Computed values

| Compound | Symmetry | Theory | Result |
|---|---|---|---|
| Cu$_3$O$_8$Pb$_2$Sr$_2$Y | Pmna | r²SCAN+U | mean Sr Bader volume 16.6 Å³; mean Pb Bader volume 22.4 Å³; mean Y Bader volume 11.8 Å³; mean Cu Bader volume 11.4 Å³; mean O Bader volume 13.3 Å³ |
| RbSmTe$_2$ | R$\bar{3}$m | r²SCAN+rVV10 | mean Rb Bader volume 29.7 Å³; mean Sm Bader volume 20.3 Å³; mean Te Bader volume 50.9 Å³ |
| epsilon-Hf$_3$N$_2$ | - | r2SCAN | mean Hf Bader volume 14.4 Å³; mean N Bader volume 12.1 Å³ |
| ordered Sn$_2$Sb$_{0.5}$As$_{2.5}$ | I4/mmm | r2SCAN | mean Sn Bader volume 22.0 Å³; mean Sb Bader volume 24.3 Å³; mean As Bader volume 25.4 Å³ |
| ScZrMnSi2 | C2/m | r2SCAN | mean Sc Bader volume 11.0 Å³; mean Zr Bader volume 16.3 Å³; mean Mn Bader volume 14.5 Å³; mean Si Bader volume 21.2 Å³ |
| CoIr$_3$ | P$\bar{6}$m2 | r2SCAN | mean Co Bader volume 10.2 Å³; mean Ir Bader volume 14.7 Å³ |
| C$_2$Hf$_2$Ti | Pmmn | r2SCAN | mean Hf Bader volume 13.5 Å³; mean Ti Bader volume 15.1 Å³; mean C Bader volume 14.1 Å³ |
| ScTe$_6$Tl$_9$ | I4/m | r²SCAN+rVV10 | mean Tl Bader volume 29.0 Å³; mean Sc Bader volume 12.6 Å³; mean Te Bader volume 39.1 Å³ |
| Fe$_3$Ga$_9$Y$_2$ | Cmcm | r2SCAN | mean Y Bader volume 15.3 Å³; mean Fe Bader volume 14.3 Å³; mean Ga Bader volume 17.0 Å³ |
| Ge$_4$Sc$_2$W$_3$ | P2$_1$/c | r2SCAN | mean Sc Bader volume 11.0 Å³; mean W Bader volume 17.6 Å³; mean Ge Bader volume 18.4 Å³ |
| Ga$_2$NbZr$_2$ | P4/mbm | r2SCAN | mean Zr Bader volume 15.7 Å³; mean Nb Bader volume 21.6 Å³; mean Ga Bader volume 20.8 Å³ |
| SrPb3I2Br6 | C2/m | r²SCAN+rVV10 | mean Sr Bader volume 19.8 Å³; mean Pb Bader volume 25.9 Å³; mean I Bader volume 51.0 Å³; mean Br Bader volume 42.7 Å³ |